Calculated properties

tetragonal LaAuSb₂ [P4/nmm], electron transport
functional: HSE06 with spin–orbit coupling
highest power factor over relaxation time (300 K): 5.7 ×10¹⁰ W/(m K² s)
highest power factor over relaxation time (600 K): 17 ×10¹⁰ W/(m K² s)
highest power factor over relaxation time (900 K): 24 ×10¹⁰ W/(m K² s)